Computed values

1. Pt5Fe (P4/mmm), (110) slab, film thickness 3.9 Å: HSE06 hybrid DFT (remark: doubtful: it includes the strain energy of another functional's geometry) E_surf 2.09 J/m²
2. MgYPt2P2 (P63/mmc): DFT (PBEsol) density of electronic states g(E) within roughly 0.4 eV on either side of the Fermi level 0.359 states/eV per atom